1. Bi3InS6 (Cmc21): r2SCAN+rVV10 F_vib including zero-point energy at 50 K 28 meV/atom, F_vib including zero-point energy at 100 K 22 meV/atom, F_vib including zero-point energy at 200 K -2 meV/atom, F_vib including zero-point energy at 298 K -37 meV/atom, F_vib including zero-point energy at 600 K -186 meV/atom, F_vib including zero-point energy at 1000 K -443 meV/atom
2. orthorhombic SrSc2O4 (#63): r²SCAN F_vib including zero-point energy at 50 K 62 meV/atom, F_vib including zero-point energy at 100 K 60 meV/atom, F_vib including zero-point energy at 200 K 53 meV/atom, F_vib including zero-point energy at 298 K 37 meV/atom, F_vib including zero-point energy at 600 K -48 meV/atom, F_vib including zero-point energy at 1000 K -218 meV/atom
3. X2-Er2SiO5 (#15): r²SCAN F_vib including zero-point energy at 50 K 75 meV/atom, F_vib including zero-point energy at 100 K 74 meV/atom, F_vib including zero-point energy at 200 K 64 meV/atom, F_vib including zero-point energy at 298 K 48 meV/atom, F_vib including zero-point energy at 600 K -37 meV/atom, F_vib including zero-point energy at 1000 K -203 meV/atom
4. rhombohedral Ba7Rh(BO3)6 (#148): r²SCAN F_vib including zero-point energy at 50 K 82 meV/atom, F_vib including zero-point energy at 100 K 80 meV/atom, F_vib including zero-point energy at 200 K 68 meV/atom, F_vib including zero-point energy at 298 K 49 meV/atom, F_vib including zero-point energy at 600 K -41 meV/atom, F_vib including zero-point energy at 1000 K -214 meV/atom
5. tetragonal ZrGa (#141): r²SCAN F_vib including zero-point energy at 50 K 31 meV/atom, F_vib including zero-point energy at 100 K 28 meV/atom, F_vib including zero-point energy at 200 K 10 meV/atom, F_vib including zero-point energy at 298 K -18 meV/atom, F_vib including zero-point energy at 600 K -148 meV/atom, F_vib including zero-point energy at 1000 K -380 meV/atom
6. LiTaF6 (R-3): r²SCAN F_vib including zero-point energy at 50 K 55 meV/atom, F_vib including zero-point energy at 100 K 52 meV/atom, F_vib including zero-point energy at 200 K 39 meV/atom, F_vib including zero-point energy at 298 K 17 meV/atom, F_vib including zero-point energy at 600 K -89 meV/atom, F_vib including zero-point energy at 1000 K -285 meV/atom
7. monoclinic Li2MnF5 (#15): r2SCAN+U F_vib including zero-point energy at 50 K 57 meV/atom, F_vib including zero-point energy at 100 K 55 meV/atom, F_vib including zero-point energy at 200 K 45 meV/atom, F_vib including zero-point energy at 298 K 27 meV/atom, F_vib including zero-point energy at 600 K -66 meV/atom, F_vib including zero-point energy at 1000 K -247 meV/atom
8. melilite-type Sr2MnSi2O7: r2SCAN+U F_vib including zero-point energy at 50 K 76 meV/atom, F_vib including zero-point energy at 100 K 74 meV/atom, F_vib including zero-point energy at 200 K 64 meV/atom, F_vib including zero-point energy at 298 K 46 meV/atom, F_vib including zero-point energy at 600 K -42 meV/atom, F_vib including zero-point energy at 1000 K -212 meV/atom
9. monoclinic Cs4ZrO4 (#14): r2SCAN+rVV10 F_vib including zero-point energy at 50 K 35 meV/atom, F_vib including zero-point energy at 100 K 28 meV/atom, F_vib including zero-point energy at 200 K 4 meV/atom, F_vib including zero-point energy at 298 K -31 meV/atom, F_vib including zero-point energy at 600 K -179 meV/atom, F_vib including zero-point energy at 1000 K -434 meV/atom
10. NaHg2O2I (P6222): r²SCAN F_vib including zero-point energy at 50 K 36 meV/atom, F_vib including zero-point energy at 100 K 29 meV/atom, F_vib including zero-point energy at 200 K 4 meV/atom, F_vib including zero-point energy at 298 K -30 meV/atom, F_vib including zero-point energy at 600 K -177 meV/atom, F_vib including zero-point energy at 1000 K -430 meV/atom
11. monoclinic ordered Ba0.5Sr0.25Ca0.25Se (#10): r2SCAN+rVV10 F_vib including zero-point energy at 50 K 21 meV/atom, F_vib including zero-point energy at 100 K 15 meV/atom, F_vib including zero-point energy at 200 K -11 meV/atom, F_vib including zero-point energy at 298 K -49 meV/atom, F_vib including zero-point energy at 600 K -209 meV/atom, F_vib including zero-point energy at 1000 K -480 meV/atom
12. monoclinic Zn3Fe8GaO16 (#6): r2SCAN+U F_vib including zero-point energy at 50 K 65 meV/atom, F_vib including zero-point energy at 100 K 64 meV/atom, F_vib including zero-point energy at 200 K 56 meV/atom, F_vib including zero-point energy at 298 K 41 meV/atom, F_vib including zero-point energy at 600 K -42 meV/atom, F_vib including zero-point energy at 1000 K -208 meV/atom
13. AgMoO3F (P21/m): r²SCAN F_vib including zero-point energy at 50 K 59 meV/atom, F_vib including zero-point energy at 100 K 56 meV/atom, F_vib including zero-point energy at 200 K 41 meV/atom, F_vib including zero-point energy at 298 K 19 meV/atom, F_vib including zero-point energy at 600 K -88 meV/atom, F_vib including zero-point energy at 1000 K -286 meV/atom
14. tetragonal Ba2HfO4 (#139): r²SCAN F_vib including zero-point energy at 50 K 46 meV/atom, F_vib including zero-point energy at 100 K 43 meV/atom, F_vib including zero-point energy at 200 K 28 meV/atom, F_vib including zero-point energy at 298 K 3 meV/atom, F_vib including zero-point energy at 600 K -112 meV/atom, F_vib including zero-point energy at 1000 K -323 meV/atom
15. sigma-Ni2P2O7: r2SCAN+U F_vib including zero-point energy at 50 K 92 meV/atom, F_vib including zero-point energy at 100 K 91 meV/atom, F_vib including zero-point energy at 200 K 84 meV/atom, F_vib including zero-point energy at 298 K 71 meV/atom, F_vib including zero-point energy at 600 K -1 meV/atom, F_vib including zero-point energy at 1000 K -147 meV/atom
16. PdB2O4 (I-42d): r²SCAN F_vib including zero-point energy at 50 K 116 meV/atom, F_vib including zero-point energy at 100 K 116 meV/atom, F_vib including zero-point energy at 200 K 112 meV/atom, F_vib including zero-point energy at 298 K 104 meV/atom, F_vib including zero-point energy at 600 K 53 meV/atom, F_vib including zero-point energy at 1000 K -62 meV/atom
17. monoclinic CaAsP (#6): r²SCAN F_vib including zero-point energy at 50 K 35 meV/atom, F_vib including zero-point energy at 100 K 31 meV/atom, F_vib including zero-point energy at 200 K 15 meV/atom, F_vib including zero-point energy at 298 K -13 meV/atom, F_vib including zero-point energy at 600 K -139 meV/atom, F_vib including zero-point energy at 1000 K -365 meV/atom
18. tetragonal BaAgTeF (#129): r2SCAN+rVV10 F_vib including zero-point energy at 50 K 21 meV/atom, F_vib including zero-point energy at 100 K 13 meV/atom, F_vib including zero-point energy at 200 K -15 meV/atom, F_vib including zero-point energy at 298 K -55 meV/atom, F_vib including zero-point energy at 600 K -221 meV/atom, F_vib including zero-point energy at 1000 K -501 meV/atom
19. rhombohedral FeCrO3 (#148): r2SCAN+U F_vib including zero-point energy at 50 K 73 meV/atom, F_vib including zero-point energy at 100 K 72 meV/atom, F_vib including zero-point energy at 200 K 67 meV/atom, F_vib including zero-point energy at 298 K 54 meV/atom, F_vib including zero-point energy at 600 K -19 meV/atom, F_vib including zero-point energy at 1000 K -170 meV/atom
20. tetragonal SrZnAsF (#129): r²SCAN F_vib including zero-point energy at 50 K 30 meV/atom, F_vib including zero-point energy at 100 K 26 meV/atom, F_vib including zero-point energy at 200 K 7 meV/atom, F_vib including zero-point energy at 298 K -24 meV/atom, F_vib including zero-point energy at 600 K -159 meV/atom, F_vib including zero-point energy at 1000 K -399 meV/atom
21. PtGaTaO6 (P42nm): r²SCAN F_vib including zero-point energy at 50 K 73 meV/atom, F_vib including zero-point energy at 100 K 72 meV/atom, F_vib including zero-point energy at 200 K 64 meV/atom, F_vib including zero-point energy at 298 K 49 meV/atom, F_vib including zero-point energy at 600 K -31 meV/atom, F_vib including zero-point energy at 1000 K -191 meV/atom
22. triclinic MnGa2Te3S (#1): r2SCAN+rVV10 F_vib including zero-point energy at 50 K 27 meV/atom, F_vib including zero-point energy at 100 K 21 meV/atom, F_vib including zero-point energy at 200 K -3 meV/atom, F_vib including zero-point energy at 298 K -38 meV/atom, F_vib including zero-point energy at 600 K -188 meV/atom, F_vib including zero-point energy at 1000 K -446 meV/atom
23. TiSnO3 (P21/m): r2SCAN+rVV10 F_vib including zero-point energy at 50 K 62 meV/atom, F_vib including zero-point energy at 100 K 60 meV/atom, F_vib including zero-point energy at 200 K 48 meV/atom, F_vib including zero-point energy at 298 K 29 meV/atom, F_vib including zero-point energy at 600 K -67 meV/atom, F_vib including zero-point energy at 1000 K -249 meV/atom
24. Pt5TlSi (P4/mmm): r²SCAN F_vib including zero-point energy at 50 K 24 meV/atom, F_vib including zero-point energy at 100 K 18 meV/atom, F_vib including zero-point energy at 200 K -9 meV/atom, F_vib including zero-point energy at 298 K -46 meV/atom, F_vib including zero-point energy at 600 K -204 meV/atom, F_vib including zero-point energy at 1000 K -473 meV/atom
25. rhombohedral Rb2Hg(SeO3)2 (#166): r²SCAN F_vib including zero-point energy at 50 K 50 meV/atom, F_vib including zero-point energy at 100 K 45 meV/atom, F_vib including zero-point energy at 200 K 26 meV/atom, F_vib including zero-point energy at 298 K -2 meV/atom, F_vib including zero-point energy at 600 K -127 meV/atom, F_vib including zero-point energy at 1000 K -348 meV/atom
26. tetragonal Nb4Co5Bi5 (#82): r²SCAN F_vib including zero-point energy at 50 K 32 meV/atom, F_vib including zero-point energy at 100 K 28 meV/atom, F_vib including zero-point energy at 200 K 9 meV/atom, F_vib including zero-point energy at 298 K -20 meV/atom, F_vib including zero-point energy at 600 K -152 meV/atom, F_vib including zero-point energy at 1000 K -387 meV/atom
27. tetragonal NaGaTe2 (#140): r2SCAN+rVV10 F_vib including zero-point energy at 50 K 19 meV/atom, F_vib including zero-point energy at 100 K 12 meV/atom, F_vib including zero-point energy at 200 K -16 meV/atom, F_vib including zero-point energy at 298 K -57 meV/atom, F_vib including zero-point energy at 600 K -224 meV/atom, F_vib including zero-point energy at 1000 K -506 meV/atom
28. SrFe(PO4)F2 (P21/c): r2SCAN+U F_vib including zero-point energy at 50 K 75 meV/atom, F_vib including zero-point energy at 100 K 73 meV/atom, F_vib including zero-point energy at 200 K 63 meV/atom, F_vib including zero-point energy at 298 K 46 meV/atom, F_vib including zero-point energy at 600 K -41 meV/atom, F_vib including zero-point energy at 1000 K -210 meV/atom
29. monoclinic Zr2TiS6 (#12): r2SCAN+rVV10 F_vib including zero-point energy at 50 K 41 meV/atom, F_vib including zero-point energy at 100 K 38 meV/atom, F_vib including zero-point energy at 200 K 24 meV/atom, F_vib including zero-point energy at 298 K -1 meV/atom, F_vib including zero-point energy at 600 K -116 meV/atom, F_vib including zero-point energy at 1000 K -328 meV/atom
30. monoclinic CuGeO3 (#14): r²SCAN F_vib including zero-point energy at 50 K 73 meV/atom, F_vib including zero-point energy at 100 K 72 meV/atom, F_vib including zero-point energy at 200 K 64 meV/atom, F_vib including zero-point energy at 298 K 49 meV/atom, F_vib including zero-point energy at 600 K -30 meV/atom, F_vib including zero-point energy at 1000 K -190 meV/atom
31. monoclinic Sn2OF2 (#12): r2SCAN+rVV10 F_vib including zero-point energy at 50 K 39 meV/atom, F_vib including zero-point energy at 100 K 34 meV/atom, F_vib including zero-point energy at 200 K 15 meV/atom, F_vib including zero-point energy at 298 K -14 meV/atom, F_vib including zero-point energy at 600 K -144 meV/atom, F_vib including zero-point energy at 1000 K -375 meV/atom
32. AsS2 (P-1): r2SCAN+rVV10 F_vib including zero-point energy at 50 K 37 meV/atom, F_vib including zero-point energy at 100 K 33 meV/atom, F_vib including zero-point energy at 200 K 15 meV/atom, F_vib including zero-point energy at 298 K -13 meV/atom, F_vib including zero-point energy at 600 K -142 meV/atom, F_vib including zero-point energy at 1000 K -371 meV/atom